Calculated properties

Crystal & Symmetry & System & Functional & Remark & Result \\
\hline
gaseous InH(NEt2) & - & name: (diethylamido)hydridoindium & binary-encounter-Bethe (BEB) theory on G0W0 levels//ωB97X-D3(BJ) & not checked against measurements & incident electron energy at maximum ionization cross section 72 eV \\
CuAu-type GaInAs2 & - & Te-vacancy pair (Te_As–V_As), In and Ga in alternate (001) planes (the real alloy is mostly random), charge +2, atom: Te with 2 Ga at 2.71 to 2.75 Å and 2 In at 2.83 to 2.93 Å, part of the defect & HSE06 ΔSCF on r²SCAN geometries & such values missed their lab check, which had only other elements; one k-point can split like atoms by about 0.3 eV & Te 3d core-level shift with respect to Te_As in the +1 charge state 0.01 eV \\
alpha-quartz SiO2 & - & S-S pair (S_O–S_O), in its lowest form at each charge & r²SCAN & not checked against measurements & relaxation volume in charge state +1 with the Fermi level at the valence band maximum 29.6 Å^3; relaxation volume for q = +1, EF at the CBM 44.5 Å^3 \\
AlAs (F-43m) with Cd on 6.25% of the Al sites (1.4×10²¹ cm⁻³) & - & periodic array of neutral dopants, at the undoped r2SCAN lattice, no spin-orbit coupling & LAK on r²SCAN geometries & not checked against measurements; the mass is rough, as the band is strongly mixed & doped-to-undoped band velocity ratio at the Fermi surface, corrected for supercell band folding 0.95 \\
monolayer Ga2SSe2 in the α-In2Se3 structure with atomic sequence S–Ga–Se–Ga–Se from bottom to top & - & the polar form is the one with its fourfold metal below, in the reversed form with its fourfold metal above, on the polar form's lattice & HSE06 on r²SCAN+rVV10 geometries & not checked against measurements & VBM energy at 0.22 of the Γ→M path referenced to the vacuum level above -5.312 eV; Γ-valley conduction band edge Ec relative to the vacuum level on the upper side -3.184 eV \\
clean, distorted cubic TaN(100) surface & - & Cl atom (bonded to Mo, and to Ta of the surface; Cl-Mo 2.56 Å, Cl-surface Ta 2.46 Å; one of 2 alike) of intact adsorbed MoOCl4, coverage 0.65 per nm² & PBEsol ΔSCF on r²SCAN+rVV10 geometries & not checked against measurements; the thin slab distorts; the surface is metastable, as it has a lower form; partly dissociated, with a bond stretched by over 18%; the slab is probably too thin, so it may be 0.4 eV off; at best metastable, as a reacted form is lower & Cl 2p3/2 BE shift (after adding the work function of the surface without adsorbates, reference: Cl attached to Mo in MoOCl4 vapor) -3.37 eV \\
amorphous indium gallium zinc oxide with an atomic ratio of In:Ga:Zn = 1:1:4 & - & Zn atom (bonded to 4 O and 1 H; to 4 O without the defect; 1.70 Å from the defect) at an O vacancy with one H 4.2 Å away (charge -1; as H on metal; the missing O was bonded to 4 Zn; the metals nearest to the vacant site are Zn at 1.5 Å, Zn at 1.7 Å, In at 2.1 Å, Zn at 2.7 Å and Zn at 3.3 Å) & HSE06 on r²SCAN geometries & such values missed their lab check; a learned potential made the glass; it may ionize in a larger cell; metals trap two of the electrons, and in HSE06 such forms are almost never as stable as charge +1 & ⁶⁷Zn NMR quadrupolar coupling parameter C_Q 8.6 MHz \\
substitutional F at the O site in amorphous InGaZnO4 quenched at 270 K/ps & - & at an O site originally bonded to Zn at 1.89 Å, Zn at 1.95 Å, Zn at 2.10 Å, In at 2.17 Å & DD-PBE0 & a learned potential made the glass; not checked against measurements; one site in one model & Fermi level, counted upwards from the conduction band minimum, at which the ion takes two electrons and parts into a neutral O vacancy and a distant ion (charge +1) 0.03 eV \\
tetragonal ZrO2 & P42/nmc & (001) cleavage, tetragonal structure, cut between atomic planes 0.56 Å apart, with O outermost on both sides & r²SCAN & on a k-mesh that may miss the band edges & computed Eg (rigid opening δ = 1.4 Å) 3.99 eV; computed Eg (rigid opening δ = 1.9 Å) 4.02 eV; computed Eg (rigid opening δ = 2.6 Å) 3.99 eV; computed Eg (rigid opening δ = 3.6 Å) 3.96 eV \\
PH3 on amorphous Ta2O5 with 4.7 OH/nm² & - & coverage 0.79 per nm², intact & r²SCAN+rVV10 & one small patch, and a learned potential made the glass; the surface is metastable, as it has a lower form & Bader charge on the adsorbate (net, positive for electron loss) 0.10 e; adsorption-induced vacuum level shift -0.13 eV \\
dissociation of adsorbed HCOOH into adsorbed HCOO and H on the Ru(0001) surface precovered with 1.9 MeCp ligands per nm² & - & 1.59 nm² cell & optB88-vdW//rev-vdW-DF2 & the same calculation in rev-vdW-DF2 missed its lab check on clean surfaces' barriers; the clean surface's cell may differ in width & transition-state energy relative to that on the clean surface, both referenced to the gas phase -0.09 eV \\
splitting of CH3NC(CH2)NCH3* into CH3NCNCH3* and CH2* on the silicon-terminated (111) face of CoSi2 already carrying 5.4 adsorbed chlorine atoms per square nanometer & - & 1.12 nm² cell & r²SCAN+rVV10//rev-vdW-DF2 & the same calculation in rev-vdW-DF2 missed its lab check on clean surfaces' barriers; the surface itself rearranges; the layer rearranges into a lower form than its reference; the layer has a lower arrangement that the search missed; counts from the reactant's rearranged layer; the barrier may be too low, as DFT didn't follow the whole path & activation energy from the adsorbed reactant 1.06 eV; reverse activation energy relative to the separately adsorbed products 1.45 eV \\
4H-SiC & P63mc & C-on-Si antisite paired with a substitutional vanadium impurity at the Si site, 4H polytype, charge -1, spin 1, on the quasi-cubic site of Si and the quasi-cubic site of Si, about C1 symmetry, nucleus: Si with 4 C at 1.83 to 1.90 Å, 3.13 Å from the atom with the most spin & HSE & the isotropic part lacks core polarization & isotropic part of the ²⁹Si hyperfine tensor -18.9 MHz; axial spin-dipolar term b of the ²⁹Si A-tensor (A∥ = a_iso + 2b) -0.91 MHz \\
SiO2 on (1-100)-oriented SiC (4H polytype) & - & O atom (bonded to 3 Si at 1.72 to 1.84 Å; 4.8 Å from the defect's centre; 5.9 Å into the amorphous SiO2 from the other interface) at an O vacancy (charge +2; 4.6 Å into the amorphous SiO2 from the interface) in a stack & HSE06 ΔSCF & atoms' shifts narrowly missed their lab check; one small model of the interface; atoms move off their sites; not converged with the cell's size & ΔBE (O 1s, same atom, with defect minus without) 2.98 eV \\
ZrHfO4 & Pc & Al-Y pair (Al_Hf–Y_Hf), polar orthorhombic phase, Hf and Zr in alternate (001) planes, charge -1, spin 1/2, about C1 symmetry, nucleus: Zr with 7 O at 2.02 to 2.33 Å, 2.33 Å from the atom with the most spin & HSE & this charge is never the stable one & ⁹¹Zr quadrupole coupling constant CQ -43.5 MHz; EFG asymmetry parameter η 0.63; Voronoi spin population of the atom -0.007 electrons; s-orbital spin population in the atom's PAW sphere -0.001 electrons; atomic d spin population ρd (PAW sphere) -0.005 electrons \\
GaN & - & substitutional Nb impurity at the Ga site, in its lowest form at each charge & DD-r²SCAN & not checked against measurements & lowest principal value of the defect elastic dipole, q = +1, Fermi energy at the valence-band maximum (expansion positive) 2.9 eV; intermediate principal value of the force dipole tensor (elastic dipole, positive for dilation of the crystal) in the +1 charge state, EF at the valence band top 9.2 eV; largest eigenvalue of the defect force-dipole tensor at charge +1, with the Fermi level at the valence band edge (positive when the defect expands the lattice) 11.8 eV \\
Ru substituting for Al at the coincidence interface of Al3Sc(111) with O-terminated α-quartz SiO2(0001) & - & one solute atom per 0.87 nm², matched at 3:4 surface cells, rotated by 30°, SiO2 strained by 1.7% and 1.7% & RPBE & not checked against measurements; an idealized interface, with no sites tried inside the SiO2; the partner has distorted; a lower structure may exist; the solute relaxes over 1 Å off that site & segregation energy at the most stable site, relative to a substitutional site in bulk Al3Sc (negative = favorable segregation) -0.45 eV \\
transition state of the gas-phase ligand exchange Ru(dmpd)2 + AlCl3 → Ru(dmpd)Cl + Al(dmpd)Cl2 & - & singlet path, step 1 of 2; dmpd: 2,4-dimethylpentadienyl & ωB97X-D3(BJ) & - & ruthenium–carbon distance for the bond that the reaction cleaves 2.18 Å; Ru-C Mayer bond order (bond broken by the reaction) 2.04; aluminum–chlorine distance for the bond that the reaction cleaves 2.15 Å; Al-Cl Mayer bond order (bond broken by the reaction) 0.98; d(Ru–Cl) for the bond formed by the reaction 3.41 Å; Ru-Cl MBO (bond formed on reaction) 0.10 \\
saddle point for the gas-phase Ta(CH3O)Br4 + CH3OH → Ta(CH3O)2Br3 + HBr protonolysis reaction & - & singlet path & ωB97X-D3(BJ) & - & imaginary frequency ν‡ (absolute value) 424 1/cm; q_Hirshfeld (first reactant fragment) 0.00 e \\
the reaction Al(C2H5)2(Cp)* → Al(C2H5)2* + (Cp)* on Al/Sc-terminated Al3Sc(111) & - & - & harmonic transition-state theory on rev-vdW-DF2 & this method missed its lab check on barriers; an adsorbate's ring lies on the surface, and has nearly left its metal & lg(k_fwd/s⁻¹) at 200 °C 11.4; lg(k_fwd/s⁻¹) at 300 °C 11.8; lg(k_fwd/s⁻¹) at 400 °C 12.0 \\
bare WC(0001), ending in W & - & ordered monolayer of the phosphonic acid C18H39O3P (R-PO(OH)2 → RPO3H* + ½ H2, R = octadecyl), 3.9 molecules per nm², 2 per cell & BEEF-vdW on rev-vdW-DF2 geometries & not checked against measurements & grafting energy per molecule from the vapour onto the ungrafted surface (favourable when negative) -3.26 eV; work function Φ of the uncoated substrate 5.11 eV \\
a-ZnSnO3 & - & reaction Zn-O + NH3 → Zn-NH2 + H-O of one molecule with one Zn-O bond, lowest found in a search over such bonds & r²SCAN+rVV10 & barely checked against measurements; a learned potential made the glass; probably about 0.2 eV too low, to judge by coupled cluster on molecules; the search is unsure in glasses with a metal; the energy may include a settling of the glass; a higher saddle may lie on the way & ETS (vs. free gas + empty glass) 0.67 eV \\
tetragonal RuO2 & P42/mnm & one N atom captured by the Ru monovacancy, N next to 1 O, one O atom moved from its own site to a site of Ru, including the vacancy's formation, N taken from NH3 with release of H2, removed Ru referred to the pure element & r²SCAN & not checked against measurements; run without spin, though r2SCAN would give the crystal moments & solution energy without ZPE correction 5.99 eV; solution energy E_sol including zero-point energy 5.61 eV \\
an extra Br atom in amorphous Ti42Si8N50 & - & in one cell, at the most stable site, with nearby atoms Ti 2.49, Ti 2.55, Ti 2.71, Ti 2.72, Si 2.75, N 2.78 Å away, without zero-point energy & PBEsol on rescaled r²SCAN geometries & not checked against measurements; the glass itself settled at a site, which makes this unsure; a most stable site has a host atom moved to another place, and a lower one may have been missed; a learned potential made the glass & lowest site solution energy per atom referenced to gaseous Br2 -1.25 eV \\